| Formula | Space group | Case | Functional | Remark | Result |
|---|---|---|---|---|---|
| [AsO3(C2H4NO2)]²⁻(aq) | - | distorted tetrahedral, singlet, ligand bound by 1 amine N; ligand, in any protonation state: glycinate | ωB97M-V/SMD//B3LYP-D4 with no outer waters | - | HOMO level -9.647 eV; ε_LUMO (orbital may be diffuse) 0.918 eV; continuum solvation energy -909.4 kJ mol⁻¹; electric dipole moment μ (centre-of-mass origin) 9.79 D |
| WOFI3 + HI → WOI4 + HF (gas-phase protonolysis) | - | - | transition-state theory with Eckart tunneling on PBE0-D3(BJ)//ωB97X-D3(BJ) | the same calculation in ωB97M-V missed its lab check on rates | log₁₀ of the second-order rate constant (cm³ molecule⁻¹ s⁻¹) in the infinite-pressure limit at 100 °C -20.4; log₁₀ of the second-order rate constant (cm³ molecule⁻¹ s⁻¹) in the infinite-pressure limit at 200 °C -19.1; log₁₀ of the second-order rate constant (cm³ molecule⁻¹ s⁻¹) in the infinite-pressure limit at 300 °C -18.3; log₁₀ of the second-order rate constant (cm³ molecule⁻¹ s⁻¹) in the infinite-pressure limit at 400 °C -17.6 |
| gas-phase protonolysis TS for RhCl3 + CH3C(O)OH → Rh(CH3C(O)O)Cl2 + HCl | - | singlet path | ωB97X-D3(BJ) | - | absolute frequency of the imaginary mode 366 cm^-1; Σq_Hirshfeld (atoms of reactant 1) -0.04 e |
| Ga2O3 in the amorphous phase | - | Ga atom (neighbours O at 1.90, 1.93 and 1.99 Å; H at 1.51 Å; nearest metal Ga at 2.94 Å; 1.51 Å from the defect) at an O vacancy holding one H (charge +1; as H on metal; the missing O was bonded to 3 Ga; nearest metals Ga at 1.6 Å, Ga at 2.8 Å, Ga at 3.0 Å, Ga at 3.1 Å and Ga at 3.3 Å) | HSE06 ΔSCF on r2SCAN geometries | not checked against measurements; a learned potential made the glass; without the cell's charged background, about 0.2 eV higher per unit of positive charge | Ga 2p BE shift vs. mean Ga BE of the defect-free film 0.36 eV |
| In-Ga-Zn oxide (amorphous, 10:1:1 metal atomic ratio) | - | O atom (neighbours In at 2.08 Å (which has 3 O), In at 2.12 Å (5 O), In at 2.26 Å (5 O), In at 2.52 Å (6 O); 2.87 Å from the defect) at an O vacancy (charge 0; the missing O was bonded to 4 In; nearest metals In at 1.4 Å, In at 2.1 Å, In at 2.2 Å, In at 2.5 Å and In at 3.8 Å) | DFT-r2SCAN | such values missed their lab check; a learned potential made the glass; it may ionize in a larger cell; the sign means little, as η is near 1 | oxygen-17 quadrupolar coupling C_Q 2.69 MHz; EFG asymmetry parameter η 0.96 |
| Al2SiO5 glass | - | reaction Al-O + HCl → Al-Cl + H-O of one molecule with one Al-O bond, at one 1.75 Å bond picked as typical, with the attacked Al bonded to 4 O, and the leaving O to 1 Si and 2 Al at angles of 116° and 150° to the bond | PBE0-D3(BJ) on r2SCAN+rVV10 geometries | a learned potential made the glass; the attacked bond doesn't fully break; a higher saddle may lie on the way | calculated Eg (Γ point, TS) 6.44 eV |
| aluminium nitride | - | substitutional scandium impurity at the aluminum site next to a substitutional silicon impurity at the aluminum site, charge -1, atom: Sc with 4 N at 2.05 to 2.16 Å and 1 Si at 2.59 Å, part of the defect | HSE06 ΔSCF on r2SCAN geometries | such values missed their lab check, which had only other elements | Sc 2p core-level shift with respect to Sc_Al in the 0 charge state -1.86 eV |
| F-43m ZnTe containing 5.6×10²⁰ cm⁻³ of Cu_Zn defects (3.12% of Zn sites) | - | periodic array of neutral dopants, at the undoped r2SCAN+rVV10 lattice, no spin-orbit coupling | TASK on r2SCAN geometries | the same calculation in HSE06 missed its lab check; the mass is rough, as the band is strongly mixed | hole optical effective mass 0.585 m_e; plasma energy Ep without background dielectric screening 1.14 eV |
| cubic boron nitride | No. 216 | substitutional silicon impurity at the boron site next to a vacancy on the nitrogen sublattice, charge -1, spin 1/2, about C1 symmetry, nucleus: N with 4 B at 1.55 to 1.58 Å, 1.55 Å from the atom with the most spin | DD-PBE0 on HSE06 geometries | - | isotropic hyperfine parameter A_iso of ¹⁴N 10.7 MHz; axial part b of the ¹⁴N hyperfine interaction (A∥ = a_iso + 2b) 2.24 MHz; spin density integrated over the atom's Voronoi cell 0.036 electrons |
| Co(CO)3(NO) adsorbed on a silicon-terminated CoSi2(111) slab precovered with 5.4 nitrogen atoms per nm² | - | 1.12 nm² cell | RPBE//rev-vdW-DF2 | the same calculation in rev-vdW-DF2 missed its lab check on clean surfaces; the surface itself rearranges; the layer rearranges into a higher form than its reference, and a lower one may exist; the layer has a lower arrangement that the search missed; may include a further rebuilding of the surface; the layer is metastable; it binds differently on the clean surface | change in adsorption energy relative to the clean surface (positive = weaker binding) -0.38 eV |
| amorphous Ga-Zn oxide (Ga:Zn = 5:1) | - | Ga atom (bonded to 5 O; to 4 O without the defect; 2.56 Å from the defect) at interstitial H (charge +1; as a hydroxyl; nearest metals Ga at 2.5 Å, Ga at 2.6 Å, Ga at 2.6 Å, Ga at 2.7 Å and Ga at 3.3 Å) | DFT-r2SCAN | such values missed their lab check; a learned potential made the glass; includes a lasting rearrangement of the glass | nuclear quadrupole coupling constant C_Q of ⁷¹Ga -13.2 MHz; EFG asymmetry parameter η 0.53 |
| (Ca, Zr)-codoped w-GaN with Ca on 16.7% and Zr on 16.7% of cation sites | - | (0001) film at -2% biaxial strain, one quasi-random Ga32Ca8Zr8N48 cell | r2SCAN+rVV10 | - | Q_Bader(Ga), mean 1.63 e; Q_Bader(Ca), mean 1.44 e; Q_Bader(Zr), mean 2.26 e; Q_Bader(N), mean -1.71 e |
| rhombohedral lanthanum aluminium oxide | No. 167 | vacancy on the aluminum sublattice next to hydrogen at an interstitial site, charge -2, atom: Al with 6 O at 1.81 to 1.93 Å, 3.8 Å from the defect | r2SCAN ΔSCF | such values missed their lab check, which had only other elements | Al 2p XPS chemical shift relative to the defect-free host -0.51 eV; initial-state component of the aluminum 2p XPS chemical shift, referenced to the defect-free host -0.48 eV; final-state relaxation contribution to the Al 2p BE shift from the perfect-lattice value -0.03 eV |
| Re3 cluster on Rh(111) | - | lowest form found, unreacted with the surface | RPBE | the same calculation in r2SCAN+rVV10 missed its lab check | cluster binding energy per atom vs. separated adatoms on the surface (positive = bound) 0.78 eV; adatom detachment energy (one atom, final state an isolated adatom) 1.55 eV; E_f/atom, referenced to the bulk metal 1.67 eV; per-atom atomization energy of the supported cluster, to free atoms and the bare surface 5.37 eV |
| oxygen vacancy in amorphous Sn–Zn–O (Sn:Zn = 2:1) | - | mean over sites | DFT-r2SCAN | a learned potential made the glass; probably too shallow; leaves out levels buried in the valence band, so may be too shallow; some of its traps are shallow in r2SCAN, and may ionise in a larger cell | ε_def − E_CBM (occupied Kohn-Sham level), q = 0 -0.46 eV |
| cubic carborundum | No. 216 | interstitial boron at the 90° Shockley partial with an carbon core, Burgers vector 1/6⟨112⟩, line along ⟨110⟩, glide plane (111), core structure: glide set, with the double-period reconstruction, one defect per 12.3 Å of line | DFT-r2SCAN | this method missed its lab check in Si | segregation energy to the dislocation with EF at VBM + 0.52 eV, sign chosen so that positive means attraction 3.99 eV; segregation energy to the dislocation with EF at VBM + 1.72 eV, sign chosen so that positive means attraction 6.14 eV |
| HfO2(001) (monoclinic, aminated, 3.8 bridging NH2 + 3.8 bridging OH per nm²) | - | N atom (bonded to 2 C and Hf; one of 3 alike) of intact adsorbed Hf(NMe2)4, coverage 0.95 per nm² | PBEsol ΔSCF on r2SCAN+rVV10 geometries | its lab check passed, but had no case like this; the surface is metastable, as it has a lower form; at best metastable, as a reacted form is lower | binding energy Eb of the nitrogen 1s level with respect to the vacuum level of the surface without adsorbates (calibrated to one measured line) 402.07 eV |
| aqueous cleavage of the Si-O bond of Si(OH)3-OB(OH)2 (a cluster model of borosilicate glass) by HO2⁻ (keeping its O-O bond) | - | 3 further explicit waters, etchant at 1 mol/L, associative path | ωB97M-V/SMD//B3LYP-D4 | this method missed its lab check | free energy of the pre-reaction complex with respect to the isolated reactants at 25 °C -19.8 kJ mol⁻¹; ΔG‡(TS1) vs. separated reactants (Si–O formation, 25 °C) 12.5 kJ mol⁻¹; Gibbs free energy change for forming the intermediate adduct from the separated reactants at 25 °C -7.5 kJ mol⁻¹; ΔG(TS2, Si–O cleavage + H transfer) vs. separated reactants at 25 °C 31.5 kJ mol⁻¹; relative free energy of the product complex (PC) at 25 °C, with the sum of the isolated reactants set to zero 0.0 kJ mol⁻¹ |
| Ir(111)-(2×2) with 0.25 ML of O in fcc sites | - | surface Ir atom (bonded to 9 Ir, and to Br of the adsorbate; 1.2 Å below the adsorbate-free surface's top heavy atom; one of 2 alike) beside intact adsorbed TiBr4, coverage 0.98 per nm² | RPBE ΔSCF on r2SCAN+rVV10 geometries | its lab check passed, but had no case like this; at best metastable, as a reacted form is lower; a bond of the surface opens | binding energy of the Ir 4f7/2 photoemission line (zero at the Fermi level, calibrated using one measured line) 60.44 eV; Ir 4f7/2 core-level shift with respect to the substrate line -0.36 eV |
| Ru(0001) with a (2×2) O adlayer at quarter-monolayer coverage in hcp hollows | - | band of the up-and-down vibration of H bonded to three Ru (one mode per cell) at the reacting site after the step Pt(MeCp)Me3 → C9H15Pt* + H* (Pt(MeCp)Me3 dissociates at a C-H bond of the ring's methyl), 1.0 nm² cell | r2SCAN+rVV10 | not checked against measurements; the product may have lower forms | infrared intensity per cell for polarization perpendicular to the surface 0.0 km/mol |
| aqueous deprotonation step [Fe(C6H5O7)(H2O)3]⁻ → [Fe(C6H5O7)(OH)(H2O)2]²⁻ + H⁺ | - | ligand, in any protonation state: citrate | LC-ωPBE-D3(BJ)/SMD//B3LYP-D4 with no outer waters and a literature proton hydration energy | the same calculation in ωB97M-V/SMD missed its lab check; the method's mean absolute error on like measurements is 4.1 log units | −log Ka at 25 °C 12.7 |
| gallium mononitride | - | substitutional phosphorus impurity at the nitrogen site next to a vacancy on the nitrogen sublattice, net spin 0 μB at charge +1 and 1 μB at charge 0, in a metastable form at charge +1 | DFT-r2SCAN | such values missed their lab check | emission bandwidth at 0 K for hole capture by a center of charge 0 0.38 eV |
| reaction ZrF4(C2H4)(g) + e⁻ → ZrF3(C2H4)(g) + F⁻(g) | - | - | CCSD(T)//ωB97X-D3(BJ) | not checked against measurements | minimum energy thermochemically required for the reaction at 0 K 2.79 eV |
| aqueous Sc(OH)F(H2O)-NHSc(OH)2(H2O) + HF2⁻ reaction (Sc–N cleavage, ScN cluster model) | - | 3 further explicit waters, etchant at 1 mol/L, a path on which the metal first binds the new group | PBE0-D3(BJ)/SMD//B3LYP-D4 | this method missed its lab check; the metal has fewer neighbors than in many solids, so may react far more easily than its film; the metal may hold too few waters; ωB97M-V's barriers on metals are below measured ones; forms with a further bridge, which can be much lower, were left out | activation free energy at 25 °C (largest rise from the reactants or any earlier minimum) 50.1 kJ mol⁻¹; common logarithm of the transition-state theory (TST) rate per bond per second in 1 molar etchant at 25 °C 4.0 |
| one-monolayer-thick NbOI2 nanosheet adopting the NbOI2 structure type | - | at +4% biaxial strain, in a form with no polar shift, on the polar form's lattice | DFT-PBEsol | not checked against measurements | ΔE relative to the polar phase 209.42 meV per 8-atom cell |
| cubic platinum | No. 225 | phosphorus interstitial migration | r2SCAN+rVV10 on rescaled r2SCAN geometries | not checked against measurements; run without spin, though r2SCAN would give the crystal moments; the small cell strains the saddle, raising its energy | migration energy for three-dimensional diffusion excluding zero-point energy 1.14 eV; Em for 3D diffusion (incl. r2SCAN ZPE) 1.13 eV |
| carbon vacancy close to the interface between an Al2O3 overlayer and 4H-SiC(0001) | - | 5.9 Å into the 4H-SiC from interface 2, the C face, (000-1), of 4H-SiC against Al2O3, at a site bonded to 4 Si | DFT-HSE06 | one site in one model; this method missed its lab check | a_iso (29Si, atom with the most spin, q = -1) -319.4 MHz |
| a-InGaZnO4 model prepared by cooling at 270 K/ps | - | O atom (neighbours Ga at 1.91 Å (which has 5 O), Ga at 1.91 Å (5 O), In at 2.20 Å (5 O); 3.59 Å from the defect) at an O vacancy with one H 3.6 Å away (charge -1; as H on metal; the missing O was bonded to 2 In and 1 Ga; the metals nearest to the vacant site are Zn at 1.5 Å, In at 1.9 Å, Zn at 2.1 Å, Zn at 2.6 Å and Ga at 3.0 Å) | HSE06 ΔSCF on r2SCAN geometries | not checked against measurements; a learned potential made the glass; metals trap two of the electrons, and in HSE06 such forms are almost never as stable as charge +1; includes a lasting rearrangement of the glass; without the cell's charged background, about 0.2 eV higher per unit of positive charge | O 1s BE shift vs. mean O BE of the defect-free film -0.23 eV |
| clean C54-TiSi2(001) slab | - | C atom (bonded to 3 H and C, and to Ti of the surface) of intact adsorbed SiH3(NiPr2), coverage 0.64 per nm² | r2SCAN ΔSCF on r2SCAN+rVV10 geometries | its lab check passed, but had no case like this; the thin slab distorts; the surface is metastable, as it has a lower form; a bond of the surface opens | binding energy of the C 1s photoemission line (zero at the Fermi level, calibrated using one measured line) 285.07 eV |
| alpha-quartz silicon(IV) oxide | - | substitutional boron impurity at the silicon site next to a substitutional phosphorus impurity at the silicon site, net spin 0 μB at charge 0 and 1 μB at charge -1, in a metastable form at charge 0 | r2SCAN + one-dimensional multiphonon theory with HSE06 coupling | one charge is never the lowest (negative U); other routes probably dominate; such values missed their lab check badly, and real capture can be far faster | direct nonradiative multiphonon hole capture cross section at T = 300 K, initial charge state -1 2e-24 cm² |
| β-Si3N4 | P63/m | Hf on Si's site next to a vacancy of N, on the N site with 3 Si neighbours at a mean 1.73 Å, net spin 0 μB at charge +3 and 1 μB at charge +2, in a metastable form at charge +2 | DFT-HSE06 | one charge is never the lowest (negative U); one vibration describes it poorly; such values missed their lab check | electron–phonon coupling strength (Huang–Rhys factor) in charge state +3, from the geometry of charge state +2 51; accepting-mode phonon energy ħΩ for charge state +3, along the +3/+2 configuration coordinate 26 meV; electron–phonon coupling strength (Huang–Rhys factor) in charge state +2, from the geometry of charge state +3 46; accepting-mode phonon energy ħΩ for charge state +2, along the +3/+2 configuration coordinate 39 meV; PL band width W(0 K) for electron capture by the +3 state 0.48 eV |
| F-doped amorphous Ga-Zn-O (one F_O, Ga:Zn = 1:1) | - | at an O site originally bonded to Ga at 1.84 Å, Ga at 1.89 Å, Zn at 1.91 Å | DFT-r2SCAN | a learned potential made the glass; not checked against measurements; one site in one model; one of its charges may have a lower form; includes a lasting rearrangement of the glass | charge-state transition level (+/-) under the CBM -0.37 eV |